Computed values

PBE gives a (101̄0)-oriented surface of hexagonal zinc monosulfide (d_slab = 13.3 Å) a surface energy of 0.38 J/m2.
PBE gives a (0001)-oriented surface of Mo3 W1 (space group R3̄m, No. 166) (d_slab = 3.7 Å) a surface energy of 3.12 J/m2.
PBE+D3 gives a (100)-oriented surface of Al1 In2 Sb3 (space group I4̄m2, No. 119) (d_slab = 4.5 Å) (remark: doubtful: it includes the strain energy of another functional's geometry) a surface energy of 0.48 J/m2.
PBEsol gives a (112̄0)-oriented surface of Co1 O1 S1 Zn1 (space group P3m1, No. 156) (d_slab = 5.2 Å) a surface energy of 0.20 J/m2.
PBEsol predicts that a (112̄0)-oriented surface of germanium(II) sulfide (GeS) (space group R3m, No. 160) (d_slab = 5.6 Å) has a surface energy of 0.42 J/m2.
PET-OMat-S+D3(BJ) (machine-learned potential) gives the (11-20) surface of Be3ZnS2Te2 (space group R3m) (7.7 Å film) a surface energy of 0.58 J/m2.
PBE predicts that a (101̄0)-oriented surface of Nb1 Re1 Si1 (space group P6̄2m, No. 189) (d_slab = 5.9 Å) has a surface energy of 2.70 J/m2.
r2SCAN predicts that a (100)-oriented surface of C1 Cs1 N1 S1 (space group Pnma, No. 62) (d_slab = 8.2 Å) has a surface energy of 0.13 J/m2.
r2SCAN predicts that a (112̄0)-oriented surface of Mg1 S1 Se1 Zn1 (space group R3m, No. 160) (d_slab = 4.0 Å) (remark: doubtful: it includes the strain energy of another functional's geometry) has a surface energy of 0.42 J/m2.
r2SCAN predicts that a (010)-oriented surface of Li2 O2 Pd1 (space group Immm, No. 71) (d_slab = 3.8 Å) has a surface energy of 0.72 J/m2.
PBEsol gives the (10-10) surface of cinnabar HgTe (space group P3121) (10.4 Å film) a surface energy of 0.28 J/m2.
PET-MAD-S 1.6 (machine-learned potential) gives a (112̄0)-oriented surface of Al1 Ga1 In2 N4 (space group R3m, No. 160) (d_slab = 8.3 Å) a surface energy of 1.45 J/m2.